Within r²SCAN, C_i in Si (neutral charge state) (remark: rough, as its electronic state depends on the k-points; rough, as an atom is too loosely held to be harmonic) is found to have a bond-stretching force constant k between C and its nearest Si neighbor of 24.1 eV/Å², a C–Si stretching force constant for the 2nd nearest Si atom of 16.2 eV/Å² and a k_stretch(C–Si) for the 3rd nearest Si of 15.0 eV/Å².